Mo2TiSe6 (space group #162) (keeping the Zr2TiSe6 lattice) was studied in SCAN+rVV10, where its density of states within about 0.2 eV of the Fermi level equals 0.562 states/eV per atom, its spin polarisation near the Fermi level equals 98.14 % and its largest spin moment on one atom equals 1.932 μB.
cubic tantalum monocarbide (under uniaxial strain of -0.8% in the [110] direction) was studied in HSE06, where its density of states within about 0.2 eV of the Fermi level equals 0.250 states/eV per atom, its mean Fermi velocity equals 11.94 10⁵ m/s, its energy relative to the unstrained cell equals 1.189 meV/atom and its uniaxial stress, positive in tension equals -4.431 GPa.
Rh5Co (space group P-3m1) (-0.5% biaxial strain in the (0001) plane) was studied in PBEsol, where its density of states within about 0.2 eV of the Fermi level equals 1.265 states/eV per atom, its spin polarisation near the Fermi level equals -6.35 %, its largest spin moment on one atom equals 1.663 μB, its magnetocrystalline anisotropy per volume (positive for an easy axis) equals 0.131 MJ/m³, its orbital moment of the most magnetic element equals 0.093 μB and its energy relative to the unstrained cell equals 1.445 meV/atom.
Within PBEsol, trinickel phosphide (space group #182) is found to have a density of states within about 0.2 eV of the Fermi level of 0.422 states/eV per atom.